DFT results

DFT-HSE06 gives orthorhombic ordered In0.75Al0.25P0.75As0.25 (Amm2, No. 38) (ε_biax = +2.4% in the (010) plane, all other strains zero) a calculated direct band gap of 1.157 eV.